DFT results

PBEsol on HSE06 geometries gives bismuth substituting for yttrium in cubic yttrium(III) oxide [Ia-3] (charge -3, spin 1/2, on the Y site with 6 O at a mean 2.28 Å, about C1 symmetry, nucleus: Y with 6 O at 2.13 to 2.48 Å, 3.28 Å from the atom with the most spin) (remark: this charge is never the stable one; the isotropic part lacks core polarization) an isotropic ⁸⁹Y hyperfine coupling a of -14.7 MHz and an axial ⁸⁹Y hyperfine coupling b (A∥ = a + 2b) of -2.22 MHz.